Computed values

Q: What does AM05 give for Mn2Au10AlIn in #139 (AFM, alternating (101) planes) (remark: doubtful: it includes the strain energy of another functional's geometry)?
A: The total energy relative to the ferromagnetically initialized calculation is 54.32 meV per Mn atom.

Task: estimate the SOGGA11 result for CoWAs2 in #194 (remark: without LO-TO splitting).
Answer: top zone-centre optical mode 251 cm⁻¹